{"formula": "Sc3Si5", "sg": "Fdd2", "case": "(031) surface, ending in Si over 2 Si and, on the other side, ending in 2 Si over 3 Sc", "xc": "r²SCAN", "mean surface energy [J/m²]": 1.14, "mean tensile surface stress averaged over directions [N/m]": 1.1}
{"formula": "NbO7V2", "sg": "Pa-3", "case": "(111)-oriented surface, 3 O termination above V", "xc": "r²SCAN", "work function [eV]": 5.72}
{"formula": "ordered Sb2Se1.5S1.5", "sg": "P21/m", "case": "(001)-oriented surface, Se termination above Sb and Se, from the bulk band edges", "xc": "HSE06", "ionization energy [eV]": 5.57}
{"formula": "MnP2S6", "sg": "R3", "xc": "r2SCAN+rVV10", "exfoliation energy [meV/Å²]": 16.7, "exfoliation energy [meV/atom]": 55, "layer ionisation energy [eV]": 6.43, "layer electron affinity [eV]": 5.63}
{"formula": "zinc-blende silicon carbide", "case": "(110)-oriented surface, SiC termination above SiC", "experimental value": "SiC (hexagonal, P63mc): mean surface energy = 3 J/m²", "xc": "r²SCAN", "surface energy [J/m2]": 3.19}
{"formula": "antimony trisulfide", "sg": "C2/m", "case": "(001)-oriented surface, S termination above Sb, from the bulk band edges", "xc": "HSE06", "ionization energy [eV]": 6.14}
{"formula": "CrFeTe4", "sg": "P2/m", "xc": "r2SCAN+rVV10", "layer net moment [μB per formula unit]": 4.9, "layer thickness between outermost nuclei [Å]": 3.22, "layer spacing in the crystal [Å]": 5.87, "shortest contact between layers [Å]": 3.67}
{"formula": "SrGd2O4", "sg": "Pnma", "case": "(100) surface, ending in half a plane of Sr over O, O and Gd", "xc": "r²SCAN", "empty surface states below conduction bottom [eV]": 1.07, "tensile surface stress averaged over directions [N/m]": -0.4}
{"formula": "O12Y4Zr3", "sg": "P-1", "case": "interstitial H (H(i)), under the most favorable growth conditions for the defect", "xc": "r2SCAN with HSE06 band edges", "remark": "further charges may be stable", "formation energy with Fermi level in mid gap [eV]": 0.99}
{"formula": "LiNbO3-type zinc metatitanate", "case": "missing Zn atom (V(Zn))", "xc": "r2SCAN with HSE06 band edges", "unpaired electrons (charge +3)": 1, "unpaired electrons (charge +2)": 0.00, "unpaired electrons (charge -2)": 0.00}
{"formula": "ThCoGa", "sg": "P-62m", "case": "(10-10) surface, ending in Th over Co", "xc": "r²SCAN", "tensile surface stress averaged over directions [N/m]": 1.4}
{"formula": "Co3Ga2Al", "sg": "P4/mmm", "case": "(001) surface, ending in half a plane of Ga over Co and Ga", "xc": "r²SCAN", "work function [eV]": 4.41}
{"formula": "BaBe2O7Si2", "sg": "Pmn21", "case": "Al-on-Si substitution (Al(Si)), under the most favorable growth conditions for the defect", "xc": "r2SCAN with HSE06 band edges", "formation energy with Fermi level in mid gap [eV]": -0.23}
{"formula": "Ca5Ga6O14", "sg": "Cmc21", "case": "missing Ga atom (V(Ga)), Wyckoff site 8b, x = 0.24, y = 0.1, z = 0.27", "xc": "r2SCAN with HSE06 band edges", "transition level above valence band (0/-1) [eV]": 1.77, "transition level below conduction band (0/-1) [eV]": 3.13, "transition level above valence band (-1/-2) [eV]": 2.38, "transition level below conduction band (-1/-2) [eV]": 2.53, "transition level above valence band (-2/-3) [eV]": 2.42, "transition level below conduction band (-2/-3) [eV]": 2.49}
{"formula": "LiInP2O7", "sg": "P21", "case": "(100) surface, ending in O over O", "xc": "r²SCAN", "filled surface states above valence top [eV]": 0.45, "empty surface states below conduction bottom [eV]": 0.65, "tensile surface stress averaged over directions [N/m]": 0.1}
{"formula": "La4Si2O7Se3", "sg": "I41/amd", "case": "Se vacancy, site 4a at 0 0.75 0.12, in the growth that favours it most", "xc": "r2SCAN with HSE06 band edges", "remark": "further charges may be stable", "formation energy with Fermi level at valence band top (charge +2) [eV]": -2.20, "formation energy with Fermi level at valence band top (charge +1) [eV]": -0.19, "formation energy with Fermi level at valence band top (charge 0) [eV]": 2.61}
{"formula": "sodium pyrosulfate", "sg": "P-1", "case": "(100)-oriented surface, a half layer of O termination above a half layer of O and O, from the bulk band edges", "xc": "r²SCAN", "electron affinity [eV]": 2.58}
{"formula": "As2SeTeY4", "sg": "P2/m", "case": "(111)-oriented surface, As2SeTeY4 termination above As2SeTeY4", "xc": "r2SCAN+rVV10", "outer atoms move out from slab middle (As) [Å]": 0.08, "outer atoms move out from slab middle (Te) [Å]": 0.34, "outer atoms move out from slab middle (Se) [Å]": 0.01}
{"formula": "RbYO2", "sg": "R-3m", "case": "F on O's site, in the growth that favours it most", "xc": "r2SCAN with HSE06 band edges", "formation energy with Fermi level in mid gap [eV]": -0.03}
{"formula": "alpha-tin monosulfide", "sg": "Pnma", "case": "native Sn interstitial (Sn(i)), under the most favorable growth conditions for the defect", "xc": "r2SCAN+rVV10 with HSE06 band edges", "formation energy with Fermi level at valence band top (charge +3) [eV]": 1.18, "formation energy with Fermi level at valence band top (charge +2) [eV]": 1.33, "formation energy with Fermi level at valence band top (charge +1) [eV]": 2.25, "formation energy with Fermi level at valence band top (charge 0) [eV]": 2.81, "formation energy with Fermi level at valence band top (charge -1) [eV]": 4.17, "formation energy with Fermi level at valence band top (charge -2) [eV]": 5.08}
{"formula": "GaO5ScSr2", "sg": "Ima2", "case": "missing O atom (V(O)), 8c position, (x, y, z) = (0.01, 0.75, 0.25), growth chemical potentials minimizing the defect's E_form", "xc": "r2SCAN with HSE06 band edges", "remark": "further charges may be stable", "formation energy with Fermi level in mid gap [eV]": 0.48}
{"formula": "AgBiCr2O8", "sg": "I-4", "case": "missing Cr atom (V(Cr)), 2d (0, 0.5, 0.75), μi fixed by equilibrium with the decomposition products", "xc": "r2SCAN with HSE06 band edges", "remark": "By its imaginary polar vibration the perfect crystal would distort at 0 K, and these numbers are for the undistorted form", "formation energy with Fermi level at valence band top (charge -5) [eV]": 12.00, "formation energy with Fermi level at valence band top (charge -6) [eV]": 13.13}
{"formula": "Ca2GeSiN4", "sg": "I-4", "case": "Li on Ca's site, site 2a at 0 0 0, in equilibrium with the phases into which the crystal would decompose", "xc": "r2SCAN with HSE06 band edges", "remark": "further charges may be stable", "formation energy with Fermi level at valence band top (charge +1) [eV]": 2.04, "formation energy with Fermi level at valence band top (charge 0) [eV]": 2.00, "formation energy with Fermi level at valence band top (charge -1) [eV]": 2.56}
{"formula": "Ruddlesden-Popper F7K3Zn2", "case": "O-on-F substitution (O(F)), 8g position, fractional coordinates 0, 0.5, 0.09, growth environment where the defect forms most readily", "xc": "r2SCAN with HSE06 band edges", "formation energy with Fermi level in mid gap [eV]": 1.56}